Formula & Symmetry & Method & Maximum local moment m_max [Bohr magnetons] & Magnetisation μ0M [T] & Magnitude of the spin polarisation P at the Fermi energy [%] & min(E_non-FM) − EFM [meV per magnetic atom] \\
\hline
Fe2Pd6B & Fm-3m & r2SCAN & 3.59 & 0.00 & 0.00 & -94 \\